First-principles data

* K2CeAg2S4 (C2/m): r2SCAN density 4.229 g/cc, mean distance to the closest neighbouring atom 2.719 Å, unit-cell edge length a 14.95 Å, unit cell dimension b 4.130 Å, length of lattice vector c 7.649 Å, ∠(a, c) of the conventional cell 110.7 °
* GaAl2As2Sb (Imm2), (010) surface, 12.4 Å film: PET-OMat-S (machine-learned potential) surface formation energy 0.71 J m-2